Compound; System; Theory; Remark; Result
OH-terminated amorphous SiO2 (4.1 OH nm⁻²); "surface O atom (bonded to Si, and to Si of the adsorbate; accepting an H bond from O; 0.4 Å below the adsorbate-free surface's top heavy atom) beside the adsorbed product of the step O-H* + SiPh(OMe)3 → O-SiPh(OMe)2* + MeOH, coverage = 0.69/nm2"; PBEsol ΔSCF on r2SCAN+rVV10 geometries; "its lab check passed, but had no case like this; one small patch, and a learned potential made the glass; the surface is metastable, as it has a lower form; the product may have lower forms"; "O 1s core-level binding energy (CLBE, from the surface's pre-adsorption vacuum level, aligned to one measured peak) 538.29 eV; O 1s core-level shift with respect to the substrate line 0.13 eV"
bare α-Al2O3 (0001) substrate; "surface O atom (bonded to 5 Al; 2.2 Å below the adsorbate-free surface's top heavy atom; one of 2 alike) beside reacted ZrCp(NMe2)3 (split into C6H18N3Zr (on Al and O) and C5H5 (on Al)), coverage = 0.73/nm2"; PBEsol ΔSCF on r2SCAN+rVV10 geometries; "its lab check passed, but had no case like this; other products may be lower"; "O 1s core-level binding energy (CLBE, from the surface's pre-adsorption vacuum level, aligned to one measured peak) 535.74 eV; O 1s core-level shift with respect to the substrate line 0.27 eV"
clean TiN(100); O atom (bonded to H and C, and to Ti of the surface) of intact adsorbed MeOH, coverage = 0.86/nm2; r2SCAN ΔSCF on r2SCAN+rVV10 geometries; its lab check passed, but had no case like this; BE(O 1s) relative to the Fermi edge with single-line experimental calibration 534.45 eV
amorphous HfO2 layer contacted on both sides by W(110); "O atom (bonded to 1 W at 1.98 Å and 3 Hf at 2.16 to 2.55 Å; 2.2 Å into the amorphous HfO2 from the electrode's outer plane) in a stack"; r2SCAN ΔSCF; "atoms' shifts narrowly missed their lab check; one small model of the interface; the stack has a lower, rebuilt form; the oxide's binding energies are probably too high"; O 1s XPS peak position in binding energy (EF = 0, calibrated to one measured peak) 530.64 eV